Simulation summary

- AlZnRh₄Fe₂ (No. 123): r2SCAN ωp 4.22 eV, root-mean-square Fermi velocity 9.56 ×10⁵ m/s, figure of merit ρ0λ 28.3 ×10⁻¹⁶ Ω m², ħω_p,min 4.21 eV, Drude plasma energy (maximum over directions) 4.22 eV, resistivity × MFP along the best axis 28.1 ×10⁻¹⁶ Ω m²
- Ba2Mn2O5 (Pbam): r²SCAN+U bulk modulus B0 118 GPa
- La4Rh2Ir (Fdd2): r2SCAN N(EF) with SOC 0.61 per eV per atom, atomisation energy per atom including spin-orbit effects 5.31 eV atom⁻¹
- Bi₂InLiK₂ (No. 72): r²SCAN+rVV10 volume per atom 33 A^3/atom